Simulation summary

According to GGA-PBEsol, the (001) face of tetragonal TiPdSn (P-4m2, No. 115) (remark: may be polar) has a surface energy of 1.69 J/m2.

At the r²SCAN level, the (102) surface of Pd2Pt8As3Se5 (P1) shows a surface energy of 0.98 J/m2.

At the r²SCAN level, the (51-2) face of monoclinic Mg2SnTa2O9 (C2/c, No. 15) shows a surface energy of 1.31 J/m2.

At the r²SCAN+rVV10 level, the (10-14) face of rhombohedral ScAlN2 (R-3m, No. 166) shows a surface energy of 1.52 J/m2.

According to GGA-PBEsol, the (10-11) surface of Ca2Pt3In (R-3m) has a surface energy of 1.22 J/m2.

At the r²SCAN level, the (311) face of murdochite-type Mg6MnO8 (remark: may be polar) shows a surface energy of 2.06 J/m2.

At the r²SCAN+rVV10 level, the (101) face of triclinic NaLiMo2O2Br2F8 (P-1, No. 2) shows a surface energy of 0.22 J/m2.

According to r²SCAN+rVV10, the (210) face of pyrite-type zinc diselenide (Pa-3, No. 205) has a surface energy of 0.45 J/m2.

According to GGA-PBEsol, the (103) face of tetragonal TiVTc4 (P4/mmm, No. 123) has a surface energy of 2.99 J/m2.

According to r²SCAN, the (11-20) surface of V2Mo6MnFe (R3m) has a surface energy of 2.70 J/m2.

According to r²SCAN, the (114) face of orthorhombic Ag2PdO3 (Imma, No. 74) has a surface energy of 0.55 J/m2.

According to r²SCAN, the (010) face of triclinic HgCd3In2As2S4 (P1, No. 1) has a surface energy of 0.37 J/m2.

At the r²SCAN level, the (101) face of tetragonal TiMoGeSi3 (P4mm, No. 99) shows a surface energy of 1.89 J/m2.

At the r²SCAN level, the (112) face of tetragonal triiron boride (I-4, No. 82) shows a surface energy of 2.57 J/m2.

At the r²SCAN level, the (11-1) face of monoclinic CsZnGaTe3 (C2/c, No. 15) shows a surface energy of 0.24 J/m2.

According to r²SCAN, the (101) surface of BaLaAg2O4 (P4/mmm) has a surface energy of 0.66 J/m2.

At the r²SCAN level, the (11-26) face of rhombohedral Hg3Ta4O12 (R3m, No. 160) shows a surface energy of 0.65 J/m2.

According to r²SCAN+rVV10, the (021) surface of Cs2TlP7 (Cc) has a surface energy of 0.25 J/m2.

According to r²SCAN, the (110) face of orthorhombic SrLaGa3O7 (Cmm2, No. 35) has a surface energy of 1.53 J/m2.

According to r²SCAN, the (01-12) face of rhombohedral InAlF6 (R-3, No. 148) has a surface energy of 0.89 J/m2.

According to r²SCAN, the (001) face of monoclinic Zr2CoNiGeSb (P21/m, No. 11) has a surface energy of 1.46 J/m2.

According to r²SCAN, the (201) face of orthorhombic NaCdSb (Pnma, No. 62) has a surface energy of 0.40 J/m2.

According to r²SCAN, the (71-2) face of monoclinic Cu2MgIn2S5 (Cm, No. 8) has a surface energy of 0.57 J/m2.

At the r²SCAN+rVV10 level, the (121) face of tetragonal HgZnSnS4 (I-4, No. 82) shows a surface energy of 0.57 J/m2.